Al8 Fe4 Ho1(101) surface (I4/mmm)
functional: r2SCAN
surface energy: 1.9 J/m²

HoNiPb5 (C2/m)
functional: r2SCAN
remark: 4f moments left out
net moment: 0.0 μB per atom

monoclinic NaFeGa$_{4}$O$_{8}$ (sodium iron gallium oxide) (P2/m, No. 10)
functional: LDA+U, by the generalised Bloch theorem
period of the spin spiral, by the generalised Bloch theorem: 8 Å

orthorhombic V-W-Sn compound VWSn$_{2}$ (Cmmm, No. 65)
functional: r2SCAN
theoretical band gap: 0.0 eV

tetragonal Ba$_{2}$Ge$_{2}$Bi (P4/mbm, No. 127)
functional: r2SCAN
volume: 33 Å³ per atom

orthorhombic potassium oxide (K$_{2}$O) (Pnma, No. 62)
functional: r2SCAN
energy of formation: -1.1 eV per atom
experiment: K2O (anti-fluorite, Fm-3m): formation enthalpy = -86.4 kcal/mol (298 K)

trigonal Ge$_{3}$MoO$_{6}$ (P-31c, No. 163)
functional: r2SCAN+U
largest atomic moment: 1.67 μB
magnetisation: 0.00 T
lead of parallel spins over the best other order: -407 meV per magnetic atom

tetragonal Mn-Fe-Ir compound Mn$_{2}$FeIr (P4/mmm, No. 123)
functional: r2SCAN
remark: the magnetic order is undecided
net moment: 0.7 μB per atom